Simulation summary

second intermediate in the aqueous cleavage of the Si-O bond of Si-OH at a corner of the cage Si4O6, whose other corners bear H (a cluster model of SiO2) by HF with H3O⁺, 3 further explicit waters, etchant at 1 mol/L, its parts already together, associative path; at this point: adduct by ωB97M-V/SMD//B3LYP-D4 → Si-O WBO (bond to leaving group) 0.43, IAO partial charge of the central Si 1.94 e, q_IAO(leaving O) -0.69 e, WBI(Si–F, new bond) 0.63
second intermediate in the aqueous cleavage of the Si-O bond of Si(OH)2-O in the ring Si(OH)2O(SiH2O)4 (a cluster model of SiO2) by water (helped by H3PO4), 3 further explicit waters, etchant at 1 mol/L, associative path; at this point: adduct by ωB97M-V/SMD//B3LYP-D4 → Si-O WBO (bond to leaving group) 0.41, IAO partial charge of the central Si 1.88 e, q_IAO(leaving O) -0.84 e
the first transition state in the aqueous cleavage of the Si-O bond of Si(OH)3-OB(OH)3⁻ (a cluster model of borosilicate glass) by HF with H3O⁺, 3 further explicit waters, etchant at 1 mol/L, its parts already together, associative path; at this point: Si-F forms by ωB97M-V/SMD//B3LYP-D4 → Si-O WBO (bond to leaving group) 0.73, IAO partial charge of the central Si 1.91 e, q_IAO(leaving O) -0.88 e, WBI(Si–F, forming) 0.27
fourth transition state in the aqueous cleavage of the Si-O bond of SiF3-OSi(OH)3 (a cluster model of SiO2) by acid hydrolysis with H3O⁺, 3 further explicit waters, etchant at 1 mol/L, associative path; at this point: Si-O breaks by ωB97M-V/SMD//B3LYP-D4 → Si-O WBO (bond to leaving group) 0.13, IAO partial charge of the central Si 2.11 e, q_IAO(leaving O) -0.88 e
the third transition state in the aqueous cleavage of the Si-O bond of Si(CH3)(OH)2-OSiH3 (a cluster model of a low-k organosilicate) by H2F3⁻, 3 further explicit waters, etchant at 1 mol/L, associative path; at this point: Si-O breaks and 2 H transfers by ωB97M-V/SMD//B3LYP-D4 → Si-O WBO (bond to leaving group) 0.34, IAO partial charge of the central Si 1.82 e, q_IAO(leaving O) -0.91 e
second transition state in the aqueous cleavage of the Si-O bond of Si(OSiH3)F2-OSiH3 (a cluster model of SiO2) by HF with HCl, 3 further explicit waters, etchant at 1 mol/L, its parts already together, associative path; at this point: H transfer by ωB97M-V/SMD//B3LYP-D4 → Si-O WBO (bond to leaving group) 0.48, IAO partial charge of the central Si 2.02 e, q_IAO(leaving O) -0.91 e
second intermediate in the aqueous cleavage of the Si-O bond of Si(OSiH3)3-OH (a cluster model of SiO2) by two HF, 3 further explicit waters, etchant at 1 mol/L, its parts already together, associative path; at this point: adduct by ωB97M-V/SMD//B3LYP-D4 → Si-O WBO (bond to leaving group) 0.42, IAO partial charge of the central Si 1.91 e, q_IAO(leaving O) -0.70 e, WBI(Si–F, new bond) 0.48
the third intermediate in the aqueous cleavage of the Si-O bond of SiF3-OAs(OH)2 (a cluster model of arsenic-doped oxide) by HF2⁻, 3 further explicit waters, etchant at 1 mol/L, associative path; at this point: adduct by ωB97M-V/SMD//B3LYP-D4 → Si-O WBO (bond to leaving group) 0.74, IAO partial charge of the central Si 2.02 e, q_IAO(leaving O) -0.98 e
third transition state in the aqueous cleavage of the Si-O bond of Si(OH)2-O in the ring Si(OH)2O(SiH2O)4 (a cluster model of SiO2) by HF2⁻, 3 further explicit waters, etchant at 1 mol/L, associative path; at this point: Si-O breaks by ωB97M-V/SMD//B3LYP-D4 → Si-O WBO (bond to leaving group) 0.21, IAO partial charge of the central Si 1.94 e, q_IAO(leaving O) -0.88 e
first transition state (TS1) for H2F3⁻ attack on Si(OH)F2-OSiH3 (a cluster representing SiO2) leading to Si–O bond rupture in water, 3 further explicit waters, etchant at 1 mol/L, associative path; at this point: Si-F forms and 2 H transfers by ωB97M-V/SMD//B3LYP-D4 → Si-O WBO (bond to leaving group) 0.75, IAO partial charge of the central Si 2.02 e, q_IAO(leaving O) -1.02 e, WBI(Si–F, forming) 0.15
fourth transition state in the aqueous cleavage of the Si-O bond of Si(OSiH3)2Cl-OSiH3 (a cluster model of SiO2) by water, 3 further explicit waters, in pure water, associative path; at this point: Si-O breaks by ωB97M-V/SMD//B3LYP-D4 → Si-O WBO (bond to leaving group) 0.23, IAO partial charge of the central Si 1.75 e, q_IAO(leaving O) -0.86 e
third intermediate in the aqueous cleavage of the Si-O bond of SiF3-OSi(OH)3 (a cluster model of SiO2) by water (helped by HF), 3 further explicit waters, etchant at 1 mol/L, associative path; at this point: adduct by ωB97M-V/SMD//B3LYP-D4 → Si-O WBO (bond to leaving group) 0.42, IAO partial charge of the central Si 2.04 e, q_IAO(leaving O) -0.88 e